Crystal & Space group & Case & Theory & Result \\
\hline
Zr4PSe5 & C2/m & biaxial ε_∥ = +0.8%, (001) plane & HSE06 & mean density of states in a window of roughly ±0.2 eV centred on E_F 0.236 states/eV per atom; total energy per atom referenced to zero strain 1.514 meV per atom; average in-plane stress (tensile positive) 1.286 GPa \\
Hf8NiPd & P4/mmm & - & rMS-RPBEl & mean density of states in a window of roughly ±0.2 eV centred on E_F 0.981 states/eV per atom \\
Ge4SeTe3 & Pm & - & rev-vdW-DF2 & directionally averaged hole effective mass (harmonic mean) 0.144 mₑ \\
AgCo7Ta4 & R-3m & - & EAM (force field) & lowest zone-center optical phonon frequency (negative if imaginary) 19.98 cm-1 \\